V_As in cubic BAs [#216] (lowest-energy configuration for each charge state) was studied in DD-r²SCAN (remark: the same atoms are lower as another defect; not checked against measurements), where its elastic dipole P at charge +1, Fermi level at the valence band maximum, with Pij = P δij (positive for expansion of the host) equals -1.1 eV. Within DFT (PBEsol), P_Al in B2 RuAl (remark: not checked against measurements) is found to have an elastic dipole P, with Pij = P δij (positive for expansion of the host) of -4.2 eV. Within hybrid DFT (HSE06), interstitial Mo in diamond cubic Si [Fd-3m] (in its lowest form at each charge) is found to have a principal value of the isotropic elastic dipole tensor, P, for q = 0 (positive = expansive) of 1.7 eV. Si_Pt in fcc Pt was studied in DFT (PBEsol) (remark: this method missed its lab check), where its elastic dipole P, with Pij = P δij (positive for expansion of the host) equals -4.5 eV. Within hybrid DFT (HSE06), Cu_i in cubic GaP (minimum-energy geometry along the jump path) (remark: not checked against measurements) is found to have an elastic dipole P at charge +1, Fermi level at the valence band maximum, with Pij = P δij (positive for expansion of the host) of 5.1 eV. Within DFT (r2SCAN), O on N's site in beta-Si3N4 [P63/m] (in its lowest form at each charge) (remark: not checked against measurements) is found to have an elastic dipole P at charge +1, Fermi level at the valence band maximum, with Pij = P δij (positive for expansion of the host) of -1.8 eV. Within RPBE, Li_Ir in fcc Ir [#225] (remark: the same calculation in PBEsol missed its lab check) is found to have an elastic dipole P, with Pij = P δij (positive for expansion of the host) of -5.3 eV. In on Si's site in NiSi2 [Fm-3m] was studied in RPBE (remark: not checked against measurements), where its elastic dipole P, with Pij = P δij (positive for expansion of the host) equals 8.3 eV. Within RPBE, Fe_Sc in L12 Al3Sc [#221] (remark: not checked against measurements) is found to have an elastic dipole P, with Pij = P δij (positive for expansion of the host) of -4.7 eV. Within DD-r²SCAN, Fe_B in BN [#216] (lowest-energy configuration for each charge state) (remark: not checked against measurements) is found to have a principal value of the isotropic elastic dipole tensor, P, for q = 0 (positive = expansive) of 26.3 eV. Within hybrid DFT (HSE06), Ru_i in zinc-blende GaAs (lowest-energy configuration for each charge state) is found to have a principal value of the isotropic elastic dipole tensor, P, for q = 0 (positive = expansive) of 3.9 eV. N_C in B1 TaC was studied in DFT (PBEsol) (remark: not checked against measurements), where its elastic dipole P, with Pij = P δij (positive for expansion of the host) equals -1.3 eV. Within hybrid DFT (HSE06), a vacancy of Al in zinc-blende AlAs [F-43m] (in its lowest form at each charge) (remark: the spin is unsure; not checked against measurements) is found to have a principal value of the isotropic elastic dipole tensor, P, for q = 0 (positive = expansive) of -2.4 eV. Ru_Au in fcc Au was studied in RPBE (remark: the same calculation in PBEsol missed its lab check), where its elastic dipole P, with Pij = P δij (positive for expansion of the host) equals -3.4 eV. Within DD-r²SCAN, Zn_i in zinc-blende SiGe (atomically ordered alloy, global-minimum geometry for each charge state q) (remark: not checked against measurements) is found to have a principal value of the isotropic elastic dipole tensor, P, for q = 0 (positive = expansive) of 7.2 eV. Within DFT (PBEsol), Al_i in cubic diamond (C) (minimum-energy geometry along the jump path) (remark: the same calculation in r2SCAN missed its lab check) is found to have an elastic dipole P at charge +3, Fermi level at the valence band maximum, with Pij = P δij (positive for expansion of the host) of 40.9 eV. Fe_Co in B20 CoSi [#198] was studied in DFT (r2SCAN) (remark: not checked against measurements), where its elastic dipole P, with Pij = P δij (positive for expansion of the host) equals 2.3 eV. Hf on Ni's site in Ni [Fm-3m] was studied in DFT (PBEsol) (remark: the same calculation in RPBE missed its lab check), where its elastic dipole P, with Pij = P δij (positive for expansion of the host) equals 12.4 eV. Within DFT (r2SCAN), Mg_i in cubic InP [#216] (minimum-energy geometry along the jump path) (remark: this method missed its lab check) is found to have an elastic dipole P at charge +2, Fermi level at the valence band maximum, with Pij = P δij (positive for expansion of the host) of 8.3 eV. Be_W in W [#229] was studied in DFT (PBEsol) (remark: this method missed its lab check), where its elastic dipole P, with Pij = P δij (positive for expansion of the host) equals -9.3 eV. Within hybrid DFT (HSE06), N on Ge's site in diamond-cubic Ge [Fd-3m] (in its lowest form at each charge) is found to have a principal value of the isotropic elastic dipole tensor, P, for q = 0 (positive = expansive) of -10.5 eV. Within DD-r²SCAN, Li on Mg's site in MgO [Fm-3m] (in its lowest form at each charge) (remark: not checked against measurements) is found to have an elastic dipole P at charge -1, Fermi level at the valence band maximum, with Pij = P δij (positive for expansion of the host) of 0.3 eV. Hf_Rh in fcc Rh was studied in DFT (r2SCAN) (remark: the same calculation in PBEsol missed its lab check), where its elastic dipole P, with Pij = P δij (positive for expansion of the host) equals 10.0 eV. Within RPBE, Si_N in rock-salt TiN (remark: not checked against measurements) is found to have an elastic dipole P, with Pij = P δij (positive for expansion of the host) of 21.3 eV. Si on Co's site in fluorite-type CoSi2 [Fm-3m] was studied in DFT (PBEsol) (remark: not checked against measurements), where its elastic dipole P, with Pij = P δij (positive for expansion of the host) equals 9.2 eV. P_Mo in bcc Mo was studied in DFT (r2SCAN) (remark: the same calculation in PBEsol missed its lab check), where its elastic dipole P, with Pij = P δij (positive for expansion of the host) equals -7.7 eV. Pd_Ag in fcc Ag was studied in DFT (r2SCAN) (remark: the same calculation in PBEsol missed its lab check), where its elastic dipole P, with Pij = P δij (positive for expansion of the host) equals -2.0 eV. Within DFT (r2SCAN), Ge_Cu in fcc Cu (remark: the same calculation in PBEsol missed its lab check) is found to have an elastic dipole P, with Pij = P δij (positive for expansion of the host) of 3.7 eV. Sn_Al in B2 NiAl was studied in DFT (PBEsol) (remark: not checked against measurements), where its elastic dipole P, with Pij = P δij (positive for expansion of the host) equals 7.8 eV.